First-principles data

## c-elemental silicon, interstitial Ca atom, charge 0, spin 1, about C3v symmetry, nucleus: Si with 4 Si at 2.31 to 2.49 Å and 1 Ca at 2.56 Å, 2.56 Å from the atom with the most spin, mean of 3 alike
DD-PBE0 on HSE06 geometries results
remark: probably depends on the cell's size
∫(ρ↑ − ρ↓) dV over the atom's Voronoi cell: 0.030 electrons

## 3C-SiC [F-43m], Cu on Si's site, 3C polytype, charge -1, spin 1, about C3v symmetry, nucleus: Si with 4 C at 1.82 to 1.90 Å, 3.03 Å from the atom with the most spin, mean of 3 alike
HSE06 results
∫(ρ↑ − ρ↓) dV over the atom's Voronoi cell: 0.007 electrons
local s-channel spin population (PAW-sphere projection): 0.001 electrons
p-projected spin magnetization within the atom's PAW sphere: 0.003 electrons
d-projected spin magnetization within the atom's PAW sphere: 0.002 electrons

## ZB indium monophosphide, P-site C next to P-site C, charge +1, spin 1/2, about Cs symmetry, nucleus: P with 4 In at 2.55 to 2.57 Å, 2.55 Å from the atom with the most spin, mean of 2 alike
PBEsol on HSE06 geometries results
remark: this charge is never the stable one
∫(ρ↑ − ρ↓) dV over the atom's Voronoi cell: 0.040 electrons

## cubic gallium monophosphide, Ga vacancy next to P-site N, charge -2, spin 1/2, about C1 symmetry, nucleus: P with 4 Ga at 2.36 to 2.38 Å, 3.94 Å from the atom with the most spin
HSE06 results
∫(ρ↑ − ρ↓) dV over the atom's Voronoi cell: 0.026 electrons
local s-channel spin population (PAW-sphere projection): 0.001 electrons
p-projected spin magnetization within the atom's PAW sphere: 0.016 electrons

## hafnium(IV) oxide [Pca21], O vacancy next to O-site F, charge 0, spin 1/2, on the O site with 3 Hf at a mean 2.10 Å and the O site with 4 Hf at a mean 2.18 Å, about C1 symmetry, nucleus: Hf with 6 O at 2.06 to 2.22 Å, 3.25 Å from the atom with the most spin
HSE06 results
remark: the electron may be partly the host's own
∫(ρ↑ − ρ↓) dV over the atom's Voronoi cell: 0.113 electrons
p-projected spin magnetization within the atom's PAW sphere: 0.002 electrons
d-projected spin magnetization within the atom's PAW sphere: 0.076 electrons

## alpha-quartz silicon(IV) oxide, interstitial Na atom next to Si-site Ga, charge +1, spin 1/2, about C1 symmetry, nucleus: Si with 4 O at 1.59 to 1.70 Å, 1.7 Å from the atom with the most spin
PBEsol on HSE06 geometries results
remark: HSE06, which gave the structure, may spread the hole too far
∫(ρ↑ − ρ↓) dV over the atom's Voronoi cell: -0.009 electrons

## HfSiO4 [I41/amd], B on Si's site next to N on O's site, charge -1, spin 1/2, about Cs symmetry, nucleus: Hf with 7 O at 2.12 to 2.30 Å and 1 N at 2.18 Å, 2.18 Å from the atom with the most spin
PBEsol on HSE06 geometries results
∫(ρ↑ − ρ↓) dV over the atom's Voronoi cell: 0.006 electrons

## alpha-Al2O3 [R-3c], C on Al's site next to Ca on Al's site, charge -1, spin 1/2, about C1 symmetry, nucleus: C with 3 O at 1.34 to 1.43 Å, part of the defect and with the most spin
r2SCAN on HSE06 geometries results
∫(ρ↑ − ρ↓) dV over the atom's Voronoi cell: 0.703 electrons

## w-aluminium nitride, Al-site Mn, charge -1, spin 5/2, about C3v symmetry, nucleus: Mn with 4 N at 2.06 to 2.08 Å, part of the defect and with the most spin
PBEsol on HSE06 geometries results
∫(ρ↑ − ρ↓) dV over the atom's Voronoi cell: 4.292 electrons

## diamond-cubic Ge [Fd-3m], Pt on Ge's site, at the measured lattice, charge -1, spin 1/2, about Cs symmetry, nucleus: Ge with 4 Ge at 2.44 to 2.45 Å, 4.02 Å from the atom with the most spin, mean of 2 alike
PBEsol on HSE06 geometries results
remark: not a gapped ground state in this method; sensitive to the k-mesh
∫(ρ↑ − ρ↓) dV over the atom's Voronoi cell: 0.023 electrons

## beta-trisilicon tetranitride [P63/m], Si-site Sc, charge 0, spin 1/2, about Cs symmetry, nucleus: Si with 4 N at 1.71 to 1.74 Å, 1.74 Å from the atom with the most spin, the lower in isotropic coupling's size of 2 such
DD-PBE0 on HSE06 geometries results
∫(ρ↑ − ρ↓) dV over the atom's Voronoi cell: 0.004 electrons

## sinoite (disilicon dinitride oxide), Si-site Bi, charge -2, spin 1/2, about C1 symmetry, nucleus: Bi with 1 O at 2.08 Å and 1 N at 2.24 Å, part of the defect and with the most spin
r2SCAN on HSE06 geometries results
remark: this charge is never the stable one
∫(ρ↑ − ρ↓) dV over the atom's Voronoi cell: 0.540 electrons

## ZB gallium monoarsenide, As-site Te next to Ga on the As site, charge 0, spin 1/2, about Cs symmetry, nucleus: Ga with 1 Ga at 2.39 Å, 2 As at 2.44 Å and 1 Te at 2.77 Å, 2.39 Å from the atom with the most spin
HSE06 results
∫(ρ↑ − ρ↓) dV over the atom's Voronoi cell: 0.045 electrons
local s-channel spin population (PAW-sphere projection): 0.014 electrons
p-projected spin magnetization within the atom's PAW sphere: 0.022 electrons
d-projected spin magnetization within the atom's PAW sphere: 0.004 electrons

## cubic diamond (carbon), Au on a lattice site, charge -2, spin 1/2, about Cs symmetry, nucleus: C with 4 C at 1.52 to 1.55 Å, 2.32 Å from the atom with the most spin
r2SCAN on HSE06 geometries results
∫(ρ↑ − ρ↓) dV over the atom's Voronoi cell: 0.024 electrons

## rutile (titanium(IV) oxide), Ti-site Pt, charge +1, spin 1/2, about C1 symmetry, nucleus: Ti with 6 O at 1.82 to 2.12 Å, 2.12 Å from the atom with the most spin
PBEsol on HSE06 geometries results
∫(ρ↑ − ρ↓) dV over the atom's Voronoi cell: -0.007 electrons

## zinc blende SiGe, interstitial Co atom, an ordered alloy, charge +1, spin 1, about Td symmetry, nucleus: Ge with 4 Si at 2.40 to 2.44 Å and 1 Co at 2.81 Å, 2.81 Å from the atom with the most spin, mean of 6 alike
HSE06 results
∫(ρ↑ − ρ↓) dV over the atom's Voronoi cell: -0.007 electrons
local s-channel spin population (PAW-sphere projection): 0.002 electrons
p-projected spin magnetization within the atom's PAW sphere: -0.007 electrons
d-projected spin magnetization within the atom's PAW sphere: 0.002 electrons